Computed values

- MgO:Be (rock salt, 4 Be_Mg in 16 f.u.), one quasi-random arrangement, film strained -1% biaxially in the (001) plane, P1 structure: r²SCAN+rVV10 (remark: not checked against measurements) average Be bond length 1.592 Å, shortest Be–X bond (X = any bonded atom) 1.544 Å, effective coordination number of Be 2.9, maximum displacement d_max of Be from its ideal site 0.93 Å, average Mg bond length 2.070 Å, shortest Mg–X bond (X = any bonded atom) 1.957 Å
- w-BeO with a 180° domain wall on (11-20), armchair boundary between domains of opposite polarity: r²SCAN+rVV10 avg. Be bond length, mid-domain 1.643 Å, average length of the bonds formed by Be at the domain boundary 1.635 Å, mean Be bond length at the transition state for domain-wall motion 1.630 Å